| Formula | Symmetry | Case | Functional | Remark | Result |
|---|---|---|---|---|---|
| a free-standing (100) film of 6 cation layers cut from non-polar orthorhombic (Pbcn) ZrO2 | - | indexed on a 5.0 × 5.6 × 5.2 Å cell, with 2 H2O taken up on each face per 29 Å² cell | one-shot HSE06 on r2SCAN+rVV10 orbitals and geometries | not checked against measurements | energy of the crystal that it was cut from relative to the bulk monoclinic (P21/c) phase 108.6 meV per cation |
| clean TiN(100) surface | - | surface Ti atom (bonded to 5 N, and to O of the adsorbate; 0.1 Å below the adsorbate-free surface's top heavy atom; one of 4 alike) beside intact adsorbed Mo(CO)6, adsorbed at an areal density of 0.86/nm² | RPBE ΔSCF on r2SCAN+rVV10 geometries | its lab check passed, but had no case like this | core-level Ti 2p3/2 binding-energy shift (relative to the substrate's own line) 0.16 eV |
| gaseous Al(tBu) | - | name: (tert-butyl)aluminium | ωB97X-D3(BJ) | - | Al-C distance (center to ligand) 2.007 Å |
| non-crystalline Ga2O3 | - | Ga atom (neighbours O at 1.81, 1.83, 1.90 and 1.90 Å; nearest metal Ga at 3.02 Å; 4.14 Å from the defect) at interstitial H (charge 0; as H on metal; nearest metals Ga at 1.8 Å, Ga at 1.9 Å, Ga at 2.4 Å, Ga at 2.9 Å and Ga at 3.0 Å) | HSE06 on r2SCAN geometries | a learned potential made the glass; the structure isn't a minimum in HSE06; this method's Ga and In couplings were 30 to 70% too small in two measured radicals; the isotropic part lacks core polarization; this form is never the stable one in HSE06 | isotropic ⁶⁹Ga hyperfine coupling 24.5 MHz; principal ⁶⁹Ga hyperfine value (smallest in size) 21.5 MHz; principal ⁶⁹Ga hyperfine value (middle in size) 21.8 MHz; principal ⁶⁹Ga hyperfine value (largest in size) 30.1 MHz |
| CoSi2(111) (bare, Si-Co-Si termination) | - | surface Si atom (bonded to 3 Co and 3 Si, and to O of the adsorbate; 0.1 Å below the adsorbate-free surface's top heavy atom) beside intact adsorbed acetic acid, adsorbed at an areal density of 0.91/nm² | r2SCAN ΔSCF on r2SCAN+rVV10 geometries | its lab check passed, but had no case like this; at best metastable, as a reacted form is lower | core-level Si 2p3/2 binding energy (from the Fermi level, calibrated to one measured line) 99.73 eV; core-level Si 2p3/2 binding-energy shift (relative to the substrate's own line) 0.34 eV; initial-state part of the Si 2p3/2 shift (relative to the substrate's own line) 0.33 eV; final-state (screening) part of the Si 2p3/2 shift (relative to the substrate's own line) 0.01 eV |
| the reaction CH2NH2* → CH2NH* + H* on Si-terminated tetragonal WSi2(112) | - | - | optB88-vdW//rev-vdW-DF2 | not checked against measurements | reaction energy (each species adsorbed separately) -0.36 eV |
| Pt_Si in TiSi2(111) (C54 phase, Si termination, depth 3.1 Å) | - | cell edges a₀ < b₀ < c₀ | rev-vdW-DF2 | the clean surface is partly reconstructed | height of Pt above the clean surface's top atoms -3.06 Å; displacement of Pt from the lattice site 0.06 Å; distance from Pt to the nearest Si 2.51 Å; distance from Pt to the nearest Ti 2.68 Å; Bader charge of Pt -1.41 e; largest displacement of a host atom 0.18 Å |
| non-crystalline InGaZnO4 | - | O atom (bonded to 1 In, 1 Ga and 2 Zn; 3.22 Å from the defect) at an O vacancy (charge 0; the missing O was bonded to 2 In and 2 Ga; nearest metals In at 1.6 Å, Ga at 2.0 Å, Ga at 2.4 Å, In at 2.6 Å and Zn at 2.9 Å) | r²SCAN | not checked against measurements; a learned potential made the glass; with the core hole its sign may differ | initial-state O 1s binding-energy shift (relative to its element's mean in the defect-free film) 0.27 eV; initial-state O 1s binding-energy shift (relative to the same atom without the defect) 0.07 eV |
| indium zinc oxide (amorphous, 5 In per 1 Zn) | - | O atom (neighbours In at 2.00 Å (which has 4 O), In at 2.03 Å (5 O), In at 2.19 Å (5 O); 3.04 Å from the defect) at an O vacancy (charge +2; the missing O was bonded to 1 In and 2 Zn; nearest metals In at 2.4 Å, Zn at 2.4 Å, Zn at 2.7 Å, In at 3.6 Å and In at 3.7 Å) | r²SCAN | such values missed their lab check; a learned potential made the glass | quadrupole coupling C_Q of ¹⁷O 5.84 MHz; field-gradient asymmetry η 0.52 |
| a-SiO2 with an OH site density of 4.1 sites/nm² | - | reaction [C5H9O2]* + Hf(NMe2)4 → NMe2* + [C5H9O2]Hf(NMe2)3 (Hf(NMe2)4 = tetrakis(dimethylamido)hafnium) at a full inhibitor layer of pivalic acid (bound by tBuCOOH + OH* → C5H9O2* + H2O; 2.8 per nm²), less one molecule per cell,, in-plane cell area 1.45 nm², pressure of the gas 10 Pa | transition-state theory on HSE06-D3(BJ)//r2SCAN+rVV10 | not checked against measurements; an unconfirmed saddle; one patch of a glass that a learned potential made; the slab has a lower form; with estimated vibrations | log10 of the rate constant of the reaction from the adsorbed state in s⁻¹ (250 °C) -4.3 |
| the gas-phase dissociative ionization e⁻ + CFCl2I → CFClI + Cl⁺ + 2 e⁻ | - | - | B2GP-PLYP-D3(BJ)//ωB97X-D3(BJ) | this method's mean absolute error is over its lab check's limit | thermochemical threshold energy at 0 K 15.95 eV |
| zinc-blende SiGe | F-43m, no. 216 | H–O complex (H_i–O_i), an ordered alloy, charge 0, spin 1/2, about Cs symmetry, nucleus: Si with 4 Ge at 2.38 to 2.40 Å, 2.38 Å from the atom with the most spin | PBEsol on HSE06 geometries | this charge is never the stable one | net spin on the atom (in its Voronoi cell) 0.046 electrons |
| the gas-phase reaction Al(CH3)3 + B(OH)(OSiH3)2 → Al(OB(OSiH3)2)(CH3)2 + CH4 | - | second reactant: a molecular model of boron's hydroxyl; surface modeled: silica | ωB97M-V//ωB97X-D3(BJ) | not checked against measurements | activation enthalpy at 298 K (from separated reactants, singlet path) -13.1 kJ/mol |
| Al2Sc intermetallic | Fd-3m, no. 227 | vacant Sc site (Va_Sc) | r2SCAN + transition-state theory with r2SCAN vibrations | this method missed its lab check on diffusion in compounds | log10 of the defect's own diffusion coefficient in cm²/s at 300 °C -10.5 |
| reaction SiCl2(NH3)(g) + e⁻ → SiCl2⁺(g) + NH3(g) + 2e⁻ | - | - | CCSD(T)//ωB97X-D3(BJ) | not checked against measurements | thermochemical threshold energy at 0 K 10.46 eV |
| the gas-phase reaction Al(N(CH3)2)F2 → AlHF2 + CH3NCH2 | - | - | rev-vdW-DF2//PBE0-D3(BJ) | not checked against measurements | reaction enthalpy at 298 K 162.8 kJ/mol |
| Cl-covered InP(110) at a coverage of 4.1 Cl atoms/nm², starting from the clean surface | - | removal of one surface atom as InCl(g), 1.47 nm² supercell | r2SCAN+rVV10 | not checked against measurements; a rebuilt layer, which a real surface needn't reach; an upper bound | removal energy (at the easiest site found, with any ligands taken from the surface) 2.62 eV |
| NH2/NH-terminated β-Si3N4(0001) (6.0 NH2 nm⁻², 6.0 NH nm⁻²) | - | band of the antisymmetric Si-C stretch of CH3 bonded to Si (mixed with the rock of CH3 bonded to Si; one mode per cell) at the reacting site after the step N-H* + SiMe3Cl → N-SiMe3* + HCl, 1.5 nm² surface cell | r2SCAN+rVV10 | not checked against measurements; the product may have lower forms | infrared intensity (per cell, field normal to the surface) 0.6 km/mol |
| Mn diffusion in bulk fcc Cu | - | - | GGA-PBEsol | the same calculation in r2SCAN missed its lab check | activation energy including any defect formation 2.03 eV |
| amorphous mixed oxide of indium, gallium and zinc in the atomic proportions 1:2:1 | - | mean spectrum of 8 random O atoms, melt-quench model no. 4, without defects, 1 eV smearing, energy calibration from the experimental ZnO peak position | r2SCAN with half a core hole | such values missed their lab check; a learned potential made the glass | onset of the O K-edge absorption (where the cross-section reaches 0.25 Mb) 532.19 eV; centroid of the O K-edge absorption (over 528 to 548 eV) 538.89 eV; peak energy of the O K-edge absorption (1st of 2 peaks) 534.8 eV; peak energy of the O K-edge absorption (2nd of 2 peaks) 537.7 eV |
| unsupported MgO(110) film (NaCl structure, Fm-3m, 10 cation layers) | - | double-sided adsorption, 5 H2O per side per (2×2) cell of 50 Å² | r2SCAN on r2SCAN+rVV10 geometries | not checked against measurements; some molecules are loosely bound and turn easily; sensitive to the arrangement of H | magnitude of the difference between its faces' vacuum levels 0.00 eV |
| wurtzite ZnO(10-10) (initially clean) at a coverage of 1.5 HCl/nm² | - | 1.34 nm² supercell | r2SCAN+rVV10 | from a provisional projection | mean ICOHP of the intact back bonds to Zn before the modification (surface O bonded to 1 H of the added atoms) -2.56 eV; mean ICOHP of the intact back bonds to Zn after the modification (surface O bonded to 1 H of the added atoms) -1.73 eV |
| amorphous GaF3 | - | reaction Ga(CH3)* + F* + CH4(g) → Ga(CH3)2* + HF(g) at a top Ga atom (originally bonded to 5 F), 1.39 nm² cell | ωB97M-V//r2SCAN+rVV10 | not checked against measurements; a state may be metastable; one site of one small amorphous model | reaction energy of the ligand's uptake 1.94 eV |
| clean Ru(0001) | - | reaction Ru(tmm)(CO)3 → C7H5O3Ru* + H* (by C-H scission; Ru(tmm)(CO)3 = tricarbonyl(trimethylenemethane)ruthenium) at a full inhibitor layer of acetic acid (bound by AcOH → C2H3O2* + ½ H2; 7.6 per nm²), less one molecule per cell,, surface cell area 1.57 nm² | rev-vdW-DF2//r2SCAN+rVV10 | not checked against measurements | transition-state energy (relative to the separated reactants) 1.83 eV; activation barrier (from the adsorbed state) 2.15 eV; shift of the transition-state energy by the inhibitor (inhibited less uninhibited surface, each at its best site) 4.87 eV; reaction energy (from the separated reactants to the adsorbed products) 1.43 eV |